DFT results

- first transition state in the aqueous cleavage of the Ge-O bond of GeCl2(OH)-OGeH3 (a cluster model of GeO2) by H2O2 (keeping its O-O bond), 3 further explicit waters, etchant at 1 mol/L, associative path; at this point: Ge-O forms and H transfer: ωB97M-V/SMD//B3LYP-D4 Ge-O Wiberg bond order (bond to the leaving group) 0.73, intrinsic atomic orbital charge on the central Ge 1.42 e, intrinsic atomic orbital charge on the leaving O -0.90 e, Ge-O Wiberg bond order (forming bond) 0.35
- first TS of the aqueous GeCl<sub>3</sub>-OGeH<sub>3</sub> + H<sub>3</sub>PO<sub>4</sub> reaction (Ge-O bond breaking, cluster model of GeO<sub>2</sub>), 3 further explicit waters, etchant at 1 mol/L, associative path; at this point: Ge-O forms: ωB97M-V/SMD//B3LYP-D4 Ge-O Wiberg bond order (bond to the leaving group) 0.79, intrinsic atomic orbital charge on the central Ge 1.24 e, intrinsic atomic orbital charge on the leaving O -0.89 e, Ge-O Wiberg bond order (forming bond) 0.16